First-principles data

LDA run on tetragonal Nb2S in P4/nmm, +2% uniaxial deformation along [110] finished: cell volume per atom = 16.3 Å³/atom
SevenNet-l3i5 (machine-learned potential) run on monoclinic SrCaZn4Bi4 in C2/m finished: cell volume per atom = 29.4 Å³/atom